According to r²SCAN, Ir2ZnB2 [I4/mmm] has a bulk modulus of 247 GPa.
At the r²SCAN level, Zr5TaRu6 [Immm] shows a bulk modulus of 203 GPa.
Experiment gives CaO (Fm-3m) a bulk modulus of 112 GPa (298 K, isothermal). At the r²SCAN level, CaO [P63/mmc] shows a bulk modulus of 94 GPa.
At the r²SCAN level, CaRhAl4Si2 [P4/mmm] shows a bulk modulus of 98 GPa.
At the r²SCAN level, SrMo2O4(AsO4)2 [P21/c] shows a bulk modulus of 60 GPa.
At the r²SCAN level, Zr3Pt3ZnIn2 [Amm2] shows a bulk modulus of 150 GPa.
According to r²SCAN+rVV10, Rb6InP3S14 [C2/c] has a bulk modulus of 19 GPa.
According to r²SCAN+rVV10, C16H20S2Si2 [P21/c] has a bulk modulus of 10 GPa.
According to r²SCAN, RbNa2BO3 [Pmmn] has a bulk modulus of 54 GPa.
At the r²SCAN level, Rh5ZnGa4 [P4/mmm] shows a bulk modulus of 209 GPa.
At the r²SCAN+rVV10 level, Ca3InSb2N [Immm] shows a bulk modulus of 57 GPa.
At the r²SCAN level, Gd2B3C2 [Cmmm] shows a bulk modulus of 149 GPa.
At the r²SCAN level, Y4Ni2AlGe4 [C2/m] shows a bulk modulus of 98 GPa.
According to r²SCAN, Sc4TiRu5 [P4/mmm] has a bulk modulus of 165 GPa.
According to r²SCAN, NbMnB3 [Cmcm] has a bulk modulus of 258 GPa.
According to r²SCAN, Ti3NiAl3Si2 [P-62m] has a bulk modulus of 142 GPa.
According to r²SCAN, Hf3NiAl2N [Fd-3m] has a bulk modulus of 175 GPa.
At the r²SCAN+rVV10 level, ZnNb4Te8 [F-43m] shows a bulk modulus of 59 GPa.
At the r²SCAN level, MgHf3N [Cmcm] shows a bulk modulus of 123 GPa.
At the r²SCAN level, LaYCo4 [Pmmm] shows a bulk modulus of 96 GPa.
At the r²SCAN level, YAuIn3 [I4mm] shows a bulk modulus of 71 GPa.
According to r²SCAN+rVV10, MgIn5Te8 [C2] has a bulk modulus of 20 GPa.
According to r²SCAN, SrBr2·H2O [Pnma] has a bulk modulus of 29 GPa.
According to r²SCAN, MoPt2Si3 [Pmc21] has a bulk modulus of 208 GPa.